{"compound": "(010)-oriented Zn3Mg2S4Se surface", "space_group": "No. 8", "system": "7.8 Å film", "method": "HISS+SOC", "remark": "doubtful: it includes the strain energy of another functional's geometry", "surface formation energy [J m-2]": 0.54}